Calculated properties

r2SCAN run on Y2HfN3 (P-3m1) finished: calculated density = 8.215 g/cc, ⟨dNN⟩ = 2.337 Å, a-axis length = 3.346 Å, cell length c = 8.306 Å, average distance from the N site to its 6 nearest neighbors = 2.379 Å
r2SCAN run on CaMg5Se6 (Cm) finished: calculated density = 3.180 g/cc, ⟨dNN⟩ = 2.588 Å, a-axis length = 7.396 Å, unit-cell edge length b = 12.87 Å, cell length c = 7.389 Å, β (conventional cell) = 109.4 degrees
HSE06 run on BaAg2Se2 (I4/mmm) finished: calculated density = 6.746 g/cc, ⟨dNN⟩ = 2.910 Å, a-axis length = 4.218 Å, cell length c = 14.14 Å, average distance from the Ag site to its 4 nearest neighbors = 2.775 Å
r2SCAN run on MgCaZn3Se5 (Imm2) finished: calculated density = 4.254 g/cc, ⟨dNN⟩ = 2.525 Å, a-axis length = 4.125 Å, unit-cell edge length b = 4.131 Å, cell length c = 30.03 Å, average distance from the Se site to its 4 nearest neighbors = 2.557 Å
r2SCAN run on ZrV3N4 (I4/mmm) finished: calculated density = 6.487 g/cc, ⟨dNN⟩ = 2.080 Å, a-axis length = 4.271 Å, cell length c = 8.422 Å, average distance from the V site to its 6 nearest neighbors = 2.117 Å
PBEsol run on CsCl-type YRh finished: calculated density = 8.236 g/cc, ⟨dNN⟩ = 2.929 Å, a-axis length = 3.382 Å, average distance from the Y site to its 8 nearest neighbors = 2.929 Å; vs measured: a = 3.41 Å (CsCl type, 298 K)
PBEsol run on ordered Ag5Si0.5Ge0.5 (Imm2) finished: calculated density = 9.915 g/cc, ⟨dNN⟩ = 2.814 Å, a-axis length = 8.557 Å, unit-cell edge length b = 9.268 Å, cell length c = 4.981 Å, mean bond length at the Si site for 12-fold coordination = 2.833 Å
r2SCAN run on Ga7P6As (R3m) finished: calculated density = 4.313 g/cc, ⟨dNN⟩ = 2.365 Å, a-axis length = 3.876 Å, cell length c = 66.47 Å, average distance from the Ga site to its 4 nearest neighbors = 2.374 Å
r2SCAN run on Zn4Se3Te (R3m) finished: calculated density = 5.379 g/cc, ⟨dNN⟩ = 2.472 Å, a-axis length = 4.089 Å, cell length c = 40.03 Å, average distance from the Zn site to its 4 nearest neighbors = 2.505 Å
HSE06 run on In3AlAs2SbP (Cm) finished: calculated density = 5.037 g/cc, ⟨dNN⟩ = 2.533 Å, a-axis length = 8.577 Å, unit-cell edge length b = 8.560 Å, cell length c = 6.053 Å, β (conventional cell) = 90.39 degrees
r2SCAN run on HfCu (P4/nmm) finished: calculated density = 12.05 g/cc, ⟨dNN⟩ = 2.689 Å, a-axis length = 3.257 Å, cell length c = 6.289 Å, average distance from the Cu site to its 14 nearest neighbors = 2.917 Å
r2SCAN run on TaPt (Cmcm) finished: calculated density = 18.82 g/cc, ⟨dNN⟩ = 2.725 Å, a-axis length = 2.801 Å, unit-cell edge length b = 10.38 Å, cell length c = 4.566 Å, min. NN distance for Pt = 2.725 Å
r2SCAN run on Mg4ZnCd3Hg4 (P-43m) finished: calculated density = 7.670 g/cc, ⟨dNN⟩ = 2.759 Å, a-axis length = 6.557 Å, average distance from the Hg site to its 10 nearest neighbors = 3.104 Å
r2SCAN run on HfV3C2N2 (Pmmm) finished: calculated density = 8.149 g/cc, ⟨dNN⟩ = 2.062 Å, a-axis length = 3.074 Å, unit-cell edge length b = 4.213 Å, cell length c = 6.030 Å, average distance from the V site to its 6 nearest neighbors = 2.127 Å
r2SCAN run on BaAgZn2 (Fm-3m) finished: calculated density = 6.460 g/cc, ⟨dNN⟩ = 3.154 Å, a-axis length = 7.285 Å, average distance from the Ag site to its 8 nearest neighbors = 3.154 Å
r2SCAN run on Nb2Co (I4/mcm) finished: calculated density = 8.801 g/cc, ⟨dNN⟩ = 2.569 Å, a-axis length = 6.079 Å, cell length c = 4.999 Å, average distance from the Nb site to its 15 nearest neighbors = 2.976 Å
r2SCAN run on Ta2MoNi (P4/mmm) finished: calculated density = 13.83 g/cc, ⟨dNN⟩ = 2.715 Å, a-axis length = 3.209 Å, cell length c = 6.021 Å, average distance from the Ni site to its 8 nearest neighbors = 2.707 Å
HSE06 run on K3ClBr2 (P-3m1) finished: calculated density = 2.453 g/cc, ⟨dNN⟩ = 3.263 Å, a-axis length = 4.635 Å, cell length c = 11.37 Å, average distance from the K site to its 6 nearest neighbors = 3.280 Å
PBEsol run on MgHgSi2Sb4 (I-4) finished: calculated density = 5.351 g/cc, ⟨dNN⟩ = 2.638 Å, a-axis length = 6.318 Å, cell length c = 11.95 Å, average distance from the Hg site to its 4 nearest neighbors = 2.798 Å
r2SCAN run on MgGeF6 (Fm-3m) finished: calculated density = 3.277 g/cc, ⟨dNN⟩ = 1.815 Å, a-axis length = 7.533 Å, average distance from the Ge site to its 6 nearest neighbors = 1.793 Å
r2SCAN run on Sr4BiTeSBr (I-4m2) finished: calculated density = 4.761 g/cc, ⟨dNN⟩ = 3.162 Å, a-axis length = 6.530 Å, cell length c = 13.07 Å, average distance from the Sr site to its 6 nearest neighbors = 3.269 Å
HSE06 run on SrCaSe4 (P2/c) finished: calculated density = 4.267 g/cc, ⟨dNN⟩ = 2.633 Å, a-axis length = 9.073 Å, unit-cell edge length b = 4.690 Å, cell length c = 9.061 Å, β (conventional cell) = 116.4 degrees
r2SCAN run on Ra3SrSe4 (Cmmm) finished: calculated density = 5.935 g/cc, ⟨dNN⟩ = 3.310 Å, a-axis length = 9.502 Å, unit-cell edge length b = 13.42 Å, cell length c = 4.745 Å, average distance from the Se site to its 6 nearest neighbors = 3.358 Å
rVV10 run on titanium ditelluride (TiTe2) (I4/mmm) finished: calculated density = 6.379 g/cc, ⟨dNN⟩ = 2.923 Å, a-axis length = 4.243 Å, cell length c = 17.53 Å, average distance from the Ti site to its 5 nearest neighbors = 3.048 Å; vs measured: TiTe2 (CdI2 type, P-3m1): density 6.26 g/cm³ (X-ray diffraction)